First-principles data

CrHoTeO6 (P-31c, no. 163) by HSE06 (remark: 4f levels left out) → computed band gap 4.5 eV
Rb7O2BrCl2 (Imm2) by HSE06 → computed band gap 2.0 eV
TiV3Ga2 (C2/m) by r2SCAN → computed band gap 0.0 eV
PbHg2F8 (I-42m) by r2SCAN → computed band gap 0.8 eV
Tl6Hg2Sb (P-62m, no. 189) by r2SCAN → computed band gap 0.0 eV
ZnHfBaAs3 (P2_1/m, no. 11) by HSE06 → computed band gap 0.0 eV
La3AsP2 (I4/mmm, no. 139) by HSE06 → computed band gap 0.0 eV
AgNiSe4 (P2/c) by HSE06 → computed band gap 0.0 eV
Ba4CeRh3O12 (C2/m) by HSE06 → computed band gap 0.7 eV
Y2SrS4 (Cmcm, no. 63) by HSE06 → computed band gap 2.2 eV [experiment: Y2SrS4 (orthorhombic, Pnma): band gap 3.1 eV]
PtNiF6 (R-3, no. 148) by HSE06 → computed band gap 4.4 eV
Al11Fe4 (P-1, no. 2) by r2SCAN → computed band gap 0.0 eV
Ni3OF5 (P1, no. 1) by HSE06 → computed band gap 2.9 eV
EuCaTe2 (R-3m, no. 166) by HSE06 → computed band gap 1.3 eV
Fe2C (Pnnm, no. 58) by HSE06 → computed band gap 0.0 eV
C14H10F6N6 (C2/c, no. 15) by r²SCAN+rVV10 → computed band gap 3.4 eV
defect chalcopyrite CdIn2Se4 (I-4) by HSE06 → computed band gap 1.9 eV [experiment: band gap 1.3 eV (β, indirect, absorption edge)]
Ir2HfBa3O9 (P6_3/mmc, no. 194) by HSE06 → computed band gap 1.1 eV
C22H20N6O10Zn (P-1, no. 2) by HSE06 → computed band gap 2.9 eV
RbScBr3 (P63/mmc) by HSE06 → computed band gap 1.2 eV
MnTl2Sb2Se6 (C2/m, no. 12) by HSE06 → computed band gap 0.0 eV
CrMg2N3 (Cmc2_1, no. 36) by HSE06 → computed band gap 1.7 eV
Ag2ZnF8 (P4/mcc) by HSE06 → computed band gap 3.0 eV
Pb4IF7 (Cmcm) by HSE06 → computed band gap 3.9 eV
Ti2ZrSr3O9 (P-3m1, no. 164) by HSE06 → computed band gap 3.7 eV
HoLiFr2Br6 (Fm-3m, no. 225) by HSE06 (remark: 4f levels left out) → computed band gap 5.5 eV
CsNpOsO6 (Imma) by HSE06 → computed band gap 1.5 eV
SnCa2SbN (P4/mmm, no. 123) by HSE06 → computed band gap 0.0 eV
MnNiGd2Ca2O8 (Cm, no. 8) by HSE06 → computed band gap 2.8 eV
AmLuRa2O6 (Fm-3m, no. 225) by HSE06 → computed band gap 3.1 eV
TmCuB5O10 (Ibam) by HSE06 (remark: 4f levels left out) → computed band gap 4.4 eV
AsPO4 (Pnma, no. 62) by GW (G0W0 from r²SCAN) → computed band gap 7.9 eV